r2SCAN+rVV10 run on restructured low-cristobalite SiO2(101) carrying NH2, after uptake of 1.2 HF nm⁻², 1.63 nm^2 surface supercell (remark: the surface is metastable, as it has a lower form) finished: q_H from Bader charge analysis, averaged over added H with 1 N in the first coordination shell = 0.34 e, mean length of the H-N bonds formed by added H with N coordination number 1 = 1.013 Å
r2SCAN+rVV10 run on reconstructed hydroxylated tetragonal SrTiO3(001), SrO-terminated, with OH bridging two Sr and lattice OH, after adsorbing 5.0 HCl per nm², 1.21 nm^2 surface supercell (remark: a rebuilt layer, which a real surface needn't reach) finished: q_H from Bader charge analysis, averaged over added H with 1 O in the first coordination shell = 0.60 e, mean length of the H-O bonds formed by added H with O coordination number 1 = 0.970 Å
r2SCAN+rVV10 run on initially clean GaN(10-10) with 3.0 adsorbed HBr molecules per nm², 0.99 nm^2 surface supercell finished: q_Br from Bader charge analysis, averaged over added Br with 1 Ga in the first coordination shell = -0.57 e, mean length of the Br-Ga bonds formed by added Br with Ga coordination number 1 = 2.322 Å
r2SCAN+rVV10 run on O/Nb(110) with 13.0 O atoms nm⁻² adsorbed on the originally clean surface, 0.92 nm^2 surface supercell finished: q_O from Bader charge analysis, averaged over added O with 3 Nb in the first coordination shell = -1.21 e, mean length of the O-Nb bonds formed by added O with Nb coordination number 3 = 2.046 Å
r2SCAN+rVV10 run on AlN(10-10) with one OH on each top Al and one H on each top N, after adsorption of 6.5 HCl per nm², 0.93 nm^2 surface supercell (remark: a rebuilt layer, which a real surface needn't reach; the starting surface has a lower form) finished: q_Cl from Bader charge analysis, averaged over added Cl with 1 Al in the first coordination shell = -0.83 e, mean length of the Cl-Al bonds formed by added Cl with Al coordination number 1 = 2.183 Å
r2SCAN+rVV10 run on GaAs(110) + 17.7 F/nm² (adsorbed on the bare surface), 1.35 nm^2 surface supercell (remark: a rebuilt layer, which a real surface needn't reach) finished: Bader charge averaged over added fluorine atoms that each bind 2 Ga and sit over 0.6 Å below one or more of those = -0.76 e, mean F–Ga bond distance for added F coordinated to 2 Ga and lying more than 0.6 Å below at least one of them = 1.942 Å
r2SCAN+rVV10 run on initially bare Ir(111), after adsorbing 23.6 O per nm², 0.76 nm² cell (remark: a rebuilt layer, which a real surface needn't reach; r2SCAN+rVV10's magnetism here may be an artefact) finished: q_O from Bader charge analysis, averaged over added O with 2 Ir in the first coordination shell = -0.81 e, mean length of the O-Ir bonds formed by added O with Ir coordination number 2 = 1.871 Å
r2SCAN+rVV10 run on initially bare Mo(211), after adsorbing 1.0 N per nm², 0.97 nm² cell (remark: r2SCAN+rVV10's magnetism here may be an artefact) finished: q_N from Bader charge analysis, averaged over added N with 3 Mo in the first coordination shell = -1.28 e, mean length of the N-Mo bonds formed by added N with Mo coordination number 3 = 1.984 Å
r2SCAN+rVV10 run on Ge(111) terminated with 1 ML H (one per top Ge atom) and carrying an extra 6.4 H/nm², 1.25 nm^2 surface supercell (remark: a rebuilt layer, which a real surface needn't reach) finished: q_H from Bader charge analysis, averaged over added H with 1 Ge in the first coordination shell = -0.31 e, mean length of the H-Ge bonds formed by added H with Ge coordination number 1 = 1.528 Å
r2SCAN+rVV10 run on bare hexagonal La2O3(0001) after exchange of 1.7 O/nm², each for 2 F, 1.20 nm^2 surface supercell finished: q_F from Bader charge analysis, averaged over added F with 2 La in the first coordination shell = -0.81 e, mean length of the F-La bonds formed by added F with La coordination number 2 = 2.411 Å
r2SCAN+rVV10 run on hydroxylated bixbyite Y2O3(111), with 3.1 bridging OH per nm², after adsorbing 4.1 HCl per nm², 1.94 nm² cell (remark: a rebuilt layer, which a real surface needn't reach) finished: q_Cl from Bader charge analysis, averaged over added Cl with 3 Y in the first coordination shell = -0.80 e, mean length of the Cl-Y bonds formed by added Cl with Y coordination number 3 = 2.895 Å
r2SCAN+rVV10 run on RuAl(110) + 12.0 Cl/nm² (adsorbed on the bare surface), 1.00 nm^2 surface supercell (remark: a rebuilt layer, which a real surface needn't reach; r2SCAN+rVV10's magnetism here may be an artefact) finished: mean QTAIM charge of added Cl bound to 1 Al and 1 Ru = -0.72 e, mean Ru–Cl bond length for added Cl bonded to 1 Al and 1 Ru = 2.526 Å, mean Cl–Al interatomic distance for added Cl bonded to 1 Al and 1 Ru = 2.213 Å
r2SCAN+rVV10 run on β-Si3N4(10-10) surface bearing 4.5 NH2 and 4.5 NH per nm², with 4.5 HCl per nm² adsorbed, 1.32 nm^2 surface supercell finished: q_H from Bader charge analysis, averaged over added H with 1 N in the first coordination shell = 0.46 e, mean length of the H-N bonds formed by added H with N coordination number 1 = 1.028 Å
r2SCAN+rVV10 run on initially bare Pt(111), after adsorbing 5.0 Br per nm², 0.80 nm² cell (remark: r2SCAN+rVV10's magnetism here may be an artefact) finished: average net charge from Bader analysis per added Br atom in the fcc hollow position, coordinated by 3 Pt = -0.20 e, average d(Br–Pt) (added Br at fcc site, bound to 3 Pt) = 2.623 Å
r2SCAN+rVV10 run on initially bare rutile SnO2(110), after replacing 3.1 O per nm² by S, 1.29 nm^2 surface supercell (remark: sensitive to the slab's thickness) finished: q_S from Bader charge analysis, averaged over added S with 3 Sn in the first coordination shell = -0.84 e, mean length of the S-Sn bonds formed by added S with Sn coordination number 3 = 2.573 Å
r2SCAN+rVV10 run on initially bare Ag(111), after adsorbing 10.4 S per nm², 0.86 nm² cell (remark: a rebuilt layer, which a real surface needn't reach) finished: Bader charge averaged over added sulfur atoms that each bind 6 Ag and sit over 0.6 Å below one or more of those = -0.70 e, mean S–Ag bond distance for added S coordinated to 6 Ag and lying more than 0.6 Å below at least one of them = 2.644 Å